Calculated properties

an O vacancy holding two H in amorphous In-Zn oxide (In:Zn = 2:1); HSE06 (relaxed in HSE06) (remark: a learned potential made the glass; not checked against measurements; the RPA puts such levels lower in energy); site-to-site standard deviation of the +2/0 thermodynamic transition level 0.11 eV; site-to-site variation (standard deviation) of the +2/0 level, after any energetically favourable hop at each charge 0.17 eV
clean ruthenium (0001) surface, reaction [C2F3O2]* + Hf(NMe2)4 → NMe2* + [C2F3O2]Hf(NMe2)3* (Hf(NMe2)4 = tetrakis(dimethylamido)hafnium) at a full inhibitor layer of CF3COOH (bound by CF3COOH → C2O2F3* + ½ H2; 6.3 per nm²), 1.57 nm² surface unit cell, gas-phase pressure of 10 Pa; transition-state theory on optB88-vdW//r2SCAN+rVV10 (remark: not checked against measurements; from a constrained structure, not a true saddle; its electronic state is in doubt; the adsorbed precursor is ionized, so this holds only at about one per cell; with estimated vibrations); log10 of the rate constant from the adsorbed state in s⁻¹ at 250 °C -51.9